HSE06 (partly with r²SCAN force constants) + T-matrix and Boltzmann transport run on AlN, Bi at the Al position, neutral, 1e20 defects/cm³, averaged over directions (remark: the same calculation in r2SCAN missed its lab check) finished: LTC at 300 K with the defect modelled solely by its mass difference ΔM = 118 W/m-K, κ_lat at 300 K with the defect modeled as a pure force-constant perturbation = 137 W/m-K